First-principles data

tetragonal YSi₂(101)/monoclinic Bi₂Se₃O₁₀(100) interface by r2SCAN+rVV10 → shortest distance across 1.70 Å, interface dipole -2.30 eV